Simulation summary

## WMoS4, two-dimensional structure
DFT (PBE) results
computed largest Eg near the Fermi energy: 1.827 eV
computed energy separation between the highest filled and lowest empty states: 1.827 eV

## hexagonal W2MoN3 (P-6m2)
DFT-LDA results
unit-cell parameter a: 2.839 Å
c: 8.535 Å

## VCrBr6, two-dimensional structure
DFT (PBE) results
maximum spin magnetic moment on a single atom: 2.759 Bohr magnetons

## FeB-type hafnium monosilicide (010) surface, 5.6 Å thick film
DFT (PBE) results
WF: 3.95 eV

## tetragonal VFe2Co (110) surface (P4/mmm), 6.1 Å thick film
DFT (PBEsol) results
remark: doubtful
density of electronic states g(E) within roughly 0.2 eV on either side of the Fermi level: 1.036 states/eV per atom
spin polarization near the Fermi level: -47.81 %
maximum spin magnetic moment on a single atom: 2.132 Bohr magnetons

## tetragonal B2PN (P-4m2), substitutional oxygen on the phosphorus site, 1-in-8 replacement
DFT (PBEsol) results
remark: doubtful: it includes the strain energy of another functional's geometry
substitutional energy: -2.57 eV

## KScBr4 (Cmmm), (010) surface, 15.9 Å film
DFT (PBE) results
electron affinity (EA): 4.40 eV

## orthorhombic In3Ga2As5 (100) surface (Imm2), 4.2 Å thick film
WC results
computed energy band gap: 1.61 eV

## trigonal ScGaN2 (11-20) surface (P3m1), 6.7 Å thick film
HSE03 results
computed smallest direct gap: 2.812 eV

## rhombohedral InGa2Al2As5 (R3m)
DFT (PBEsol) results
bulk modulus B0: 66 GPa

## HfTe2 (P-3m1), sheet, 4 layers
r2SCAN meta-GGA results
density of electronic states g(E) within roughly 0.2 eV on either side of the Fermi level: 0.215 states/eV per atom

## trigonal GeSi2C3 (P3m1), neutral carbon vacancy (next to 1 Ge and 3 Si), 24-site supercell, all Δμ = 0 relative to the elemental phases
r²SCAN+D3(BJ) results
remark: doubtful: it includes the strain energy of another functional's geometry
ΔEf: 4.19 eV